Formula  Case  Method  Remark  ε(-1/-2) above the valence band of orthorhombic-phase Hf₀.₅Zr₀.₅O₂ [eV]
O vacancy with 2 N in place of 2 O beside it near the interface of orthorhombic Hf0.5Zr0.5O2(100) on amorphous SiO2  0.3 Å into the orthorhombic Hf0.5Zr0.5O2 from interface 1  TASK  one site in one model; a metastable level in HSE06; the same calculation in HSE06 missed its lab check  3.38